compound & space group & functional & remark & alloy formation enthalpy from the F-43m parent compounds AlAs and AlP [meV atom⁻¹] \\
\hline
ordered AlAs0.75P0.25 & P-43m, #215 & WC & doubtful: it includes the strain energy of another functional's geometry & 6.262 \\
ordered AlAs0.25P0.75 & P-43m, #215 & PBEsol & doubtful: it includes the strain energy of another functional's geometry & 4.929 \\
ordered AlAs0.5P0.5 & P-4m2, #115 & LAK & - & 9.942 \\